Calculated properties

At the r2SCAN level, an O atom (bonded to 1 Ga and 2 Zn; to 1 Ga and 3 Zn without the defect; 2.23 Å from the defect) at interstitial H (charge +1; as a hydroxyl; nearest metals Ga at 2.4 Å, Zn at 2.5 Å, Zn at 2.6 Å, In at 2.9 Å and Zn at 2.9 Å) in InGaZnO4 quenched into the amorphous state at 270 K ps⁻¹ (remark: such values missed their lab check; a learned potential made the glass; includes a lasting rearrangement of the glass) shows a quadrupole coupling C_Q of ¹⁷O of 4.25 MHz and a field-gradient asymmetry η of 0.68.